tetragonal ordered Ag2Te0.5Se2.5 (I4/m) | DFT-r2SCAN | mean density of states in a window of roughly ±0.2 eV centred on EF: 0.485 states/eV per atom
orthorhombic ordered ZnCl1.5Br0.5 (Pmm2), antimony incorporated on the zinc sublattice (Sb_Zn) (next to 2 Br and 2 Cl), sublattice concentration 1/8 | PBEsol+D3(BJ) (remark: doubtful: it includes the strain energy of another functional's geometry) | ΔE_sub: 2.6 eV
BaPtAuBiSb (P21/m) | MACE-MPA-0 (machine-learned potential) | ΔEf: -0.7 eV/atom
CuGe2As3 (Imm2), (010) surface, 5.9 Å film | DFT-PBEsol | mean density of states in a window of roughly ±0.2 eV centred on EF: 0.216 states/eV per atom
monoclinic Mg2Co2Ge (C2/m), zinc incorporated on the germanium sublattice (Zn_Ge), sublattice concentration 1/6 | DFT (LDA) | mean density of states in a window of roughly ±0.4 eV centred on EF: 0.602 states/eV per atom
monoclinic TaMnTe2 (P2_1/c), 2D sheet, 2 monolayers | DFT (LDA) | mean density of states in a window of roughly ±0.2 eV centred on EF: 0.783 states/eV per atom
tetragonal Cs2MoCl4I2 (I4/mmm), neutral cesium vacancy (V_Cs), simulation box of 36 atoms | DFT-HSE06 | total magnetic moment per cell: 7 μB | maximum local spin moment: 1.593 μB
rhombohedral HgGa4P4Se(11-20) (R3m), 5.8 Å thick | r2SCAN+SOC (remark: doubtful: it includes the strain energy of another functional's geometry) | γ_surf: 0.7 J m⁻²
monoclinic Hf6C5O(010) (C2/m), 9.8 Å thick | DFT-HSE06 (remark: doubtful: it includes the strain energy of another functional's geometry) | γ_surf: 4.5 J m⁻²
monoclinic Fe3PdNi6(001) (P2_1/m), 8.2 Å thick | DFT-HSE06 | computed band gap: 0.0 eV
Ga6NPAs4 (Cm), neutral Ga vacancy (site 4 of 6), 36-atom cell, from the pure elements | DFT-r2SCAN | formation enthalpy: 3.6 eV
tetragonal ZrS (P4/nmm) | SOGGA | mean density of states in a window of roughly ±0.4 eV centred on EF: 0.580 states/eV per atom
cubic MgYPdAg (F-43m) | MACE-MPA-0 (machine-learned potential) | volume per atom: 20 Å3/atom
PtPd3In4 (R3), Co substituting for Pd, 1 in 12 | DFT-r2SCAN | electron spin polarization in an energy window around EF: -9.69 % | total magnetic moment per cell: 1.823 μB | maximum local spin moment: 1.802 μB
orthorhombic K2LiAs (Cmcm), neutral arsenic vacancy (V_As), simulation box of 32 atoms | r2SCAN+D4 | computed widest band gap in the vicinity of the Fermi level: 0.740 eV | computed gap between the highest occupied and lowest unoccupied levels: 0.000 eV
IrAl3 (Cmcm), (001) surface, 8.4 Å film | DFT-PBEsol | E_vac − EF: 4.2 eV
tetragonal MgZrN2(101) (I4_1/amd), 4.0 Å thick | r2SCAN+SOC | electron affinity (EA): 2.2 eV
Ca2Au2PSb (P3m1), neutral Ca vacancy (site 1 of 2), 24-atom cell | optB88-vdW (remark: doubtful) | mean density of states in a window of roughly ±0.4 eV centred on EF: 0.271 states/eV per atom
tetragonal MoIrCo3Ni3 (P-4m2), neutral iridium on the nickel site (Ir_Ni) (next to 4 Co, 4 Ir and 4 Ni), 32-atom host supercell, chemical potentials taken from the elemental phases | MACE-MPA-0 (machine-learned potential) | formation enthalpy: 0.1 eV
hexagonal TiFe6Sn6 (P6/mmm), antimony incorporated on the tin sublattice (Sb_Sn) (site 1 of 3), sublattice concentration 1/18 | PET-OMat-S (machine-learned potential) (remark: not the ground state) | ΔE_sub: 0.1 eV
Ti2Cu3Al (Cmmm), (010) surface, 12.7 Å film | TASK (remark: doubtful) | E_vac − EF: 3.5 eV
Mo6Ag (Fmmm), (010) surface, 4.4 Å film | DFT-r2SCAN | computed band gap: 0.0 eV
VCo3 (Pm-3m), Ga substituting for Co, 1 in 24 | PET-OMat-S (machine-learned potential) | ΔE_sub: -0.2 eV
RhTeBr (R3m) | PBEsol+DMFT | computed band gap: 1.0 eV